The (110) surface of VCr2Mn in F-43m (10.0 Å film) was studied in r²SCAN (remark: doubtful: the run may have ended in a false, metastable or unconverged electronic or spin state), where its work function equals 4.7 eV. A (101)-oriented film of BaCo2Si2 (~11 Å thick, indexed on the ordered crystal's axes, outermost Si replaced by Ge) was studied in r²SCAN (remark: doubtful), where its work function equals 4.4 eV. Within HSE, the (100) surface of Sn2HgBi2 in P4/mbm (8.6 Å film) (remark: doubtful) is found to have a work function of 4.2 eV. Within GGA-PBEsol, a (101)-oriented tetragonal CoNi4 surface in I4/m (8.8 Å slab) is found to have a work function of 4.7 eV. a (0001)-oriented hexagonal Ba3MnN3 surface in P6_3/m (10.9 Å slab) was studied in r²SCAN+rVV10, where its work function equals 2.6 eV. Within LDA, a (100)-oriented tetragonal ScZn2Ga2 surface in I4/mmm (7.8 Å slab) is found to have a work function of 4.4 eV. Within r²SCAN, a (100)-oriented tetragonal Ti5Au2Al surface in I4/mmm (4.0 Å slab) is found to have a work function of 3.9 eV. a (101)-oriented tetragonal TiRu5Si4 surface in P4/mmm (8.6 Å slab) was studied in GGA-PBEsol, where its work function equals 4.4 eV. a (001)-oriented monoclinic Y2Ta2C3 surface in C2/m (16.3 Å slab) was studied in LDA, where its work function equals 4.1 eV. a (0001)-oriented hexagonal GdCd3 surface in P6_3/mmc (7.4 Å slab) was studied in HSE, where its work function equals 3.7 eV. Within GGA-PBEsol, the (100) surface of Sc3NiC4 in Immm (3.4 Å film) is found to have a work function of 3.1 eV. a (110)-oriented tetragonal Mg2Rh3In surface in P4/mmm (4.4 Å slab) was studied in SCAN+rVV10, where its work function equals 4.3 eV. Within LDA, a (100)-oriented orthorhombic Ni3Sn2Sb surface in Cmcm (5.9 Å slab) is found to have a work function of 4.6 eV. Within HSE, a (010)-oriented monoclinic Sc6Sb5Se surface in C2/m (12.2 Å slab) is found to have a work function of 4.1 eV. The (001) surface of GaAl2PAs2 in Immm (11.3 Å film) was studied in r²SCAN, where its work function equals 4.7 eV. a (10-10)-oriented hexagonal Hf3PtAl3Ge2 surface in P-62m (11.7 Å slab) was studied in HSE12s, where its work function equals 3.6 eV. Within r²SCAN+SOC, the (10-10) surface of Pt3B2 in R-3c (6.8 Å film) is found to have a work function of 5.3 eV. A (010)-oriented film of PtCoGe (~9 Å thick, indexed on the ordered crystal's axes, outermost Co replaced by Ni) was studied in HSE (remark: doubtful), where its work function equals 4.9 eV. Within optB88-vdW, a (110)-oriented tetragonal Hf4CN surface in I4_1md (8.0 Å slab) is found to have a work function of 3.4 eV. The (110) surface of MnPd4 in I4/m (12.9 Å film) was studied in HSE (remark: not the ground state), where its work function equals 4.8 eV. Within r²SCAN, a (100)-oriented tetragonal Ti2NbCN2 surface in I4mm (7.6 Å slab) is found to have a work function of 3.2 eV. Within GGA-PBEsol, a (11-20)-oriented film of PtFeO2 (~8 Å thick, indexed on the ordered crystal's axes, outermost Fe replaced by Co) is found to have a work function of 4.8 eV. a (001)-oriented orthorhombic Pd8CuGe2 surface in Immm (5.7 Å slab) was studied in GGA-PBEsol, where its work function equals 5.1 eV. Within HSE, a (001)-oriented tetragonal MgAgBi surface in P4/nmm (20.6 Å slab) is found to have a work function of 3.8 eV. Within r²SCAN, a (001)-oriented orthorhombic Zr2Sn surface in Pnma (9.1 Å slab) is found to have a work function of 3.2 eV. Within MS-B86bl, a (10-10) slab of hexagonal Mg2Ge (dimagnesium germanide) in P-62m (6.2 Å slab) is found to have a work function of 3.8 eV. Within r²SCAN, the (100) surface of W7Ag in Cmmm (7.9 Å film) is found to have a work function of 4.2 eV. Within r²SCAN, a (110)-oriented tetragonal Zr2PdAl surface in P4/mmm (10.6 Å slab) is found to have a work function of 3.9 eV. Within BEEF-vdW, a (10-10)-oriented rhombohedral Ca4Mg3 surface in R-3 (8.6 Å slab) is found to have a work function of 3.2 eV. Within optB88-vdW, a (001)-oriented film of SrZn (t ≈ 12 Å, outermost Zn atoms replaced with Cd) is found to have a work function of 2.0 eV. The (110) surface of AgCuSn in F-43m (10.7 Å film) was studied in optB86b-vdW, where its work function equals 4.6 eV. Within GGA-PBEsol, a (100)-oriented tetragonal GdRuSi surface in P4/nmm (10.4 Å slab) is found to have a work function of 3.7 eV.